Calculated properties

Crystal	Symmetry	Case	Theory	Remark	Result
α-Al2O3	R-3c	Ge on Al's site next to a vacancy of O, net spin 0 μB at charge +3 and 1 μB at charge +2, in a metastable form at charge +2	HISS	one charge is never the lowest (negative U); the pair isn't bound at some charges; such values missed their lab check	reorganization energy in charge state +3, from the optimized geometry of charge state +2 1.75 eV; Huang–Rhys factor on the q = +3 potential energy surface, starting from the q = +2 structure 30; 1D effective phonon energy ħΩ, charge +3, +3/+2 CCD 51 meV; reorganization energy in charge state +2, from the optimized geometry of charge state +3 1.69 eV; Huang–Rhys factor on the q = +2 potential energy surface, starting from the q = +3 structure 29; 1D effective phonon energy ħΩ, charge +2, +3/+2 CCD 51 meV
bare amorphous HfO2	-	C atom (in C2H5S; bonded to 2 H, C and S) of reacted EtSH (split into C2H5S (on Hf) and H (on O)), coverage 0.84 per nm²	r²SCAN on r²SCAN+rVV10 geometries	one small patch, and a learned potential made the glass; other products may be lower	ground-state partial charge on C from Bader analysis -0.04 e; Bader charge on core-ionised C, counting the hole's positive charge -1.10 e; Bader electrons gained by the adsorbate upon core-hole creation (overestimates the charge transfer) 0.21